First-principles data

rhodium cluster (n = 2) on a bare alpha-phase Al₂O₃(0001) substrate, lowest-energy structure found, unreacted with the surface | r2SCAN+rVV10 (remark: this method missed its lab check; the flat form isn't level) | binding energy per atom against isolated adatoms (positive if bound): 0.70 eV | energy to detach one atom as an isolated adatom: 1.39 eV | energy per atom relative to the bulk metal: 2.98 eV | binding energy per atom against free atoms (positive if bound): 2.80 eV
low-density a-InGaZnO₄ (ρ = 5.53 g/cm³), O atom (bonded to 3 In; 3.24 Å from the defect) at an O vacancy holding one H (charge -1; as H on metal; the missing O was bonded to 1 In and 2 Zn; nearest metals Zn at 1.2 Å, In at 1.9 Å, Zn at 2.1 Å, Ga at 3.1 Å and Zn at 3.7 Å) | r²SCAN (remark: not checked against measurements; a learned potential made the glass; metals trap two of the electrons, and in HSE06 such forms are almost never as stable as charge +1; includes a lasting rearrangement of the glass; without the cell's charged background, about 0.2 eV higher per unit of positive charge; with the core hole its sign may differ) | initial-state O 1s binding-energy shift (relative to its element's mean in the defect-free film): -0.62 eV | initial-state O 1s binding-energy shift (relative to the same atom without the defect): -0.05 eV
clean (110) facet of W, reaction Hf(NEtMe)4 → C12H31HfN4* + H* (by C-H scission; Hf(NEtMe)4 = tetrakis(ethylmethylamido)hafnium), 1.13 nm² surface unit cell | r2SCAN+rVV10 (remark: this method missed its lab check on barriers; crowded by its periodic images) | activation barrier (from the adsorbed state): 0.43 eV | transition-state energy (relative to the separated reactants): -3.41 eV
Zn substituting for Si at the (110) twin boundary in MnP-type NiSi, 1.47 solute atoms per nm² | GGA-PBEsol (remark: not checked against measurements) | segregation energy from the same sort of site in bulk NiSi (negative if bound) (most stable site): -0.34 eV